{"formula": "2H-carborundum", "sg": "P63mc", "xc": "DFT (r2SCAN)", "electronic permittivity": 6.59, "ionic permittivity": 3.41, "refractive index": 2.57, "birefringence": 0.066, "reflectance below the gap": 0.193, "electronic polarisability [Å³ per formula unit]": 3.21, "experiment": "electronic permittivity 6.84 (2H, along c), refractive index 2.6686 (2H, at 500 nm); SiC (moissanite, P63mc): size of the birefringence 0.043 (synthetic)"}
{"formula": "SrLa2SnN4", "sg": "Cmcm", "xc": "hybrid DFT (HSE06)", "electronic permittivity": 6.55, "refractive index": 2.56, "birefringence": 0.103, "reflectance below the gap": 0.192, "electronic polarisability [Å³ per formula unit]": 22.6}
{"formula": "Ag2MgP2S6", "sg": "C2/c", "xc": "hybrid DFT (HSE06)", "electronic permittivity": 5.47, "refractive index": 2.34, "birefringence": 0.368, "reflectance below the gap": 0.161, "electronic polarisability [Å³ per formula unit]": 32.6}
{"formula": "sulvanite copper niobium selenide", "sg": "P-43m", "xc": "hybrid DFT (HSE06)", "electronic permittivity": 6.25, "refractive index": 2.50, "birefringence": 0.000, "reflectance below the gap": 0.184, "electronic polarisability [Å³ per formula unit]": 27.6}
{"formula": "emplectite (BiCuS2)", "xc": "hybrid DFT (HSE06)", "electronic permittivity": 10.6, "refractive index": 3.26, "birefringence": 0.179, "reflectance below the gap": 0.281, "electronic polarisability [Å³ per formula unit]": 15.7}
{"formula": "Tl3VSe4", "sg": "I-43m", "xc": "r2SCAN and r2SCAN+rVV10", "electronic permittivity": 8.59, "ionic permittivity": 12.0, "refractive index": 2.93, "birefringence": 0.000, "reflectance below the gap": 0.241, "electronic polarisability [Å³ per formula unit]": 39.5}
{"formula": "BaCo3V2O8(OH)2", "sg": "R-3m", "xc": "hybrid DFT (HSE06)", "electronic permittivity": 3.82, "refractive index": 1.96, "birefringence": 0.001, "reflectance below the gap": 0.105, "electronic polarisability [Å³ per formula unit]": 24.6}
{"formula": "CrSbF4", "sg": "Pmn21", "xc": "hybrid DFT (HSE06)", "electronic permittivity": 4.07, "refractive index": 2.02, "birefringence": 0.511, "reflectance below the gap": 0.114, "electronic polarisability [Å³ per formula unit]": 12.3}
{"formula": "4H-aluminium nitride", "xc": "DFT (r2SCAN)", "electronic permittivity": 4.24, "ionic permittivity": 3.86, "refractive index": 2.06, "birefringence": 0.024, "reflectance below the gap": 0.120, "electronic polarisability [Å³ per formula unit]": 2.58, "experiment": "AlN (wurtzite, P63mc): refractive index 2.2 (300 K); AlN (zinc blende, F-43m): electronic permittivity 4.2"}
{"formula": "blödite-type Na2Cd(SO4)2·4H2O", "xc": "hybrid DFT (HSE06)", "electronic permittivity": 2.25, "refractive index": 1.50, "birefringence": 0.008, "reflectance below the gap": 0.040, "electronic polarisability [Å³ per formula unit]": 18.2}
{"formula": "SrLa2Cu2O6", "sg": "I4/mmm", "xc": "hybrid DFT (HSE06)", "electronic permittivity": 4.80, "refractive index": 2.19, "birefringence": 0.132, "reflectance below the gap": 0.139, "electronic polarisability [Å³ per formula unit]": 19.6}
{"formula": "NaMgSb", "sg": "P4/nmm", "xc": "hybrid DFT (HSE06)", "electronic permittivity": 7.88, "refractive index": 2.81, "birefringence": 0.293, "reflectance below the gap": 0.225, "electronic polarisability [Å³ per formula unit]": 13.5}